{"formula": "VNb6Rb2Cl18", "sg": "R-3, No. 148", "case": "at 600 K", "xc": "r2SCAN+U", "lattice heat conductivity [W/(m·K)]": 0.66, "phonon thermal conductivity of the isotopically pure crystal [W/(m·K)]": 0.67, "κph with boundary scattering for 100 nm grains [W/(m·K)]": 0.58, "lattice thermal diffusivity [mm²/s]": 0.38, "constant-volume heat capacity [MJ/(m³ K)]": 1.74, "anharmonic linewidth/frequency (heat-capacity-weighted, %)": 4.3}
{"formula": "pseudowollastonite-type BaGeO3", "sg": "C2/c", "case": "at 600 K", "xc": "DFT (r2SCAN)", "a-axis lattice thermal conductivity [W/(m·K)]": 1.1, "lattice thermal conductivity κl in the b direction [W/(m·K)]": 1.2, "c-axis phonon thermal conductivity kph [W/(m·K)]": 1.6}